Computed values

[DFT-r2SCAN] amorphous hafnium silicon lanthanum oxide (Hf0.7Si0.25La0.05O1.975) (remark: a learned potential made the glass): εs = 14.6
[DFT-r2SCAN] amorphous La63Zr29Al8 oxide (remark: a learned potential made the glass): εs = 24.0
[DFT-r2SCAN] amorphous hafnium tantalum aluminum oxide (Hf0.51Ta0.36Al0.13O2.115) (remark: a learned potential made the glass): εs = 18.7
[r2SCAN with HSE06's shift] 67.5HfO2-19.2Al2O3-13.2Ta2O5 glass (mol%) (remark: a learned potential made the glass): calculated E_Tauc = 5.16 eV, refractive index at 633 nm = 1.979
[r2SCAN with HSE06's shift] amorphous Si-K-O (cation ratio Si:K = 79:21) (remark: a learned potential made the glass): calculated E_Tauc = 6.50 eV, refractive index at 633 nm = 1.478
[r2SCAN+rVV10] amorphous Ta60Al34Zr6 oxide (remark: a learned potential made the glass): mass density = 6.182 g/cm³, elastic modulus = 92.0 GPa, average cation coordination = 5.17, bond length averaged over all bonds = 1.922 Å, formation energy per atom (E_form) = -3.10 eV atom⁻¹
[DFT-HSE06] amorphous Al50Si30La20 oxide (remark: a learned potential made the glass): calculated bandgap energy with band tails included = 5.53 eV
[DFT-r2SCAN] Fe-P-Ni glass (12 at.% P and 10 at.% Ni, balance Fe) (remark: a learned potential made the glass): mass density = 7.426 g/cm³, mean coordination number ⟨r⟩ = 12.4, bond length averaged over all bonds = 2.568 Å, formation energy per atom (E_form) = -0.0334 eV atom⁻¹
[DFT-r2SCAN] amorphous SiON (35.3 at.% Si, 53.1 at.% O and 11.7 at.% N) (remark: a learned potential made the glass): εs = 4.60
[DFT-r2SCAN] amorphous SiAlON (33.6 at.% Si, 5 at.% Al, 35 at.% O and 26.4 at.% N) (remark: a learned potential made the glass): εs = 6.29
[r2SCAN with HSE06's shift] amorphous Ge47Si17Te36 (remark: a learned potential made the glass): refractive index at 1550 nm = 4.288
[r2SCAN with HSE06's shift] amorphous tin aluminum indium oxide (Sn0.44Al0.34In0.22O1.72) (remark: a learned potential made the glass): refractive index at 633 nm = 1.947
[r2SCAN+rVV10] amorphous SiAlLaON (17.1 at.% Si, 12.2 at.% Al, 11.4 at.% La, 38.5 at.% O and 20.7 at.% N) (remark: a learned potential made the glass): mass density = 4.177 g/cm³, elastic modulus = 125 GPa, average cation coordination = 4.90, bond length averaged over all bonds = 2.068 Å, formation energy per atom (E_form) = -2.60 eV atom⁻¹
[r2SCAN+rVV10] amorphous Al-Y-O (cation ratio Al:Y = 67:33) (remark: a learned potential made the glass): mass density = 3.924 g/cm³, elastic modulus = 127 GPa, average cation coordination = 5.09, bond length averaged over all bonds = 2.007 Å, formation energy per atom (E_form) = -3.45 eV atom⁻¹
[DFT-r2SCAN] amorphous Sn46Zn42In12 oxide (remark: a learned potential made the glass): εs = 14.0
[DFT-r2SCAN] amorphous tin zirconium gallium oxide (Sn0.64Zr0.25Ga0.11O1.945) (remark: a learned potential made the glass): εs = 15.7